{"formula": "NiRh3As2", "sg": "P-4m2", "xc": "r2SCAN", "net moment [μB per atom]": 0.00}
{"formula": "ZIF-type Zn MOF with linker position 2 occupied by F and both 4 and 5 by N", "xc": "The DFT code (rVV10)", "stiffness under even strain [GPa]": 9.79, "static permittivity": 1.95, "density [g/cm³]": 0.925}
{"formula": "K2AgYBr6", "sg": "P2_1/c", "xc": "r2SCAN+rVV10", "volume [Å³ per atom]": 31.1}
{"formula": "NiHf2S6", "sg": "P-3m1", "case": "neutral sulfur monovacancy, S-rich", "xc": "r2SCAN+rVV10", "defect formation energy [eV]": 0.67}